DFT results

A neutral Au vacancy (next to 8 Au and 4 Cu) in Au5Ag2Cu (C2/m) (32-atom cell, from the pure elements) was studied in HSE06 (remark: doubtful: it includes the strain energy of another functional's geometry), where its E<sub>form</sub> equals 0.67 eV.
Ga<sub>As</sub> (q = 0) (site 1 of 4) in AlAs<sub>4</sub>Ga<sub>6</sub>Sb<sub>3</sub> (Cm) (42-atom simulation cell, with respect to the elemental phases) was studied in LDA (remark: doubtful: it includes the strain energy of another functional's geometry), where its E<sub>form</sub> equals 1.60 eV.
Within r²SCAN+D3(BJ), V<sub>W</sub> (q = 0) in O<sub>4</sub>TaW (Cm) (36-atom simulation cell, with respect to the elemental phases) is found to have an E<sub>form</sub> of 3.96 eV.
Within PBEsol, V<sub>Cu</sub> (q = 0) (site 3 of 3) in CaCu<sub>12</sub> (C2/m) (calcium-rich, 26 atoms/cell) is found to have an E<sub>form</sub> of 1.09 eV.
Within HSE06, V<sub>Ga</sub> (q = 0) in ordered In<sub>0.5</sub>Ga<sub>0.5</sub>S (I4/mcm) (32-atom simulation cell, with respect to the elemental phases) (remark: doubtful: it includes the strain energy of another functional's geometry) is found to have an E<sub>form</sub> of 4.43 eV.
Within r²SCAN-L, Zr<sub>Hf</sub> (q = 0) in C<sub>4</sub>HfMoZr<sub>2</sub> (R3m) (32-atom simulation cell, with respect to the elemental phases) (remark: doubtful: it includes the strain energy of another functional's geometry) is found to have an E<sub>form</sub> of 0.13 eV.
V<sub>Sc</sub> (q = 0) (site 2 of 2) in S<sub>2</sub>Sc<sub>3</sub>Se (Immm) (30-atom simulation cell, with respect to the elemental phases) was studied in r²SCAN+SOC (remark: doubtful: it includes the strain energy of another functional's geometry), where its E<sub>form</sub> equals 0.67 eV.
H<sub>i</sub> (q = 0) in Co<sub>10</sub>LaZr (Pmmm) (24-atom simulation cell, with respect to the elemental phases) was studied in r2SCAN (remark: doubtful: it includes the strain energy of another functional's geometry), where its E<sub>form</sub> equals 0.10 eV.